First-principles data

[r2SCAN] orthorhombic Sc3Se (space group #63), (021) surface: work function φ = 3.19 eV
[r2SCAN] AuSb (space group Fm-3m), (110) surface: work function φ = 4.66 eV
[r2SCAN] LiMg6 (space group R-3), (10-10) surface: work function φ = 3.77 eV
[r2SCAN] monoclinic In2Ti6O (space group #12), (110) surface: work function φ = 4.26 eV
[r2SCAN] ScCrC2 (space group Pmmn), (011) surface: work function φ = 3.76 eV
[r2SCAN] tetragonal Ni2B (dinickel boride) (space group #140), (101) surface, spin-paired calculation: work function φ = 4.89 eV
[r2SCAN] chalcopyrite-type CuPN2, (102) surface: work function φ = 5.50 eV
[PBEsol] SrZnBi2 (space group I4/mmm), (114) surface: work function φ = 3.69 eV
[r2SCAN+rVV10] hexagonal In2RbAs2 (space group #194), (11-23) surface: work function φ = 3.71 eV
[r2SCAN] CaHf3N4 (space group P63/mmc), (0001) surface: work function φ = 3.36 eV
[r2SCAN] orthorhombic CrTiAs2 (space group #51), (011) surface: work function φ = 4.94 eV
[r2SCAN] PbPtTe (space group P213), (201) surface: work function φ = 4.45 eV
[r2SCAN] cubic Sn4Ni3Th3 (space group #220), (110) surface, spin-paired calculation: work function φ = 3.85 eV
[PBEsol] orthorhombic InAu3 (space group #59), (010) surface: work function φ = 4.72 eV
[PBEsol] monoclinic Cr2Nb2C3 (space group #12), (101) surface, spin-paired calculation: work function φ = 3.91 eV
[r2SCAN] monoclinic Pd3B (space group #12), (131) surface: work function φ = 4.90 eV
[r2SCAN] Sr2Co2Ge2N (space group C2/m), (20-1) surface: work function φ = 2.36 eV
[r2SCAN] YbMgGe (space group Pnma), (112) surface: work function φ = 3.66 eV
[r2SCAN] orthorhombic Sn3Ag5 (space group #63), (110) surface: work function φ = 4.27 eV
[r2SCAN+rVV10] tetragonal Sc5SiTe4 (space group #87), (001) surface: work function φ = 3.42 eV
[r2SCAN] orthorhombic IrSc3O (space group #63), (132) surface: work function φ = 3.21 eV
[PBEsol] V3Zn (space group Pm-3n), (310) surface: work function φ = 4.31 eV
[r2SCAN+rVV10] tetragonal Hf3Si2 (space group #127), (100) surface: work function φ = 3.83 eV
[r2SCAN] AuSn5As4 (space group I4/mmm), (112) surface: work function φ = 4.60 eV
[r2SCAN] orthorhombic Ir2Sc7Te2 (space group #44), (010) surface: work function φ = 3.88 eV
[r2SCAN] tetragonal GaTa2 (space group #140), (332) surface: work function φ = 4.40 eV
[r2SCAN] tetragonal Al8CoMg2 (space group #123), (113) surface, spin-paired calculation: work function φ = 4.09 eV
[r2SCAN] Y4AsS2 (space group Cmcm), (130) surface: work function φ = 2.84 eV
[r2SCAN+rVV10] rhombohedral ScBiSe2 (space group #166), (01-12) surface: work function φ = 4.45 eV
[r2SCAN] tetragonal Ru2Ta (space group #139), (103) surface: work function φ = 4.67 eV
[r2SCAN] hexagonal Al2Cu3Sc (space group #194), (11-20) surface: work function φ = 4.33 eV
[r2SCAN+rVV10] cubic HfCu3Te4 (space group #215), (100) surface: work function φ = 4.96 eV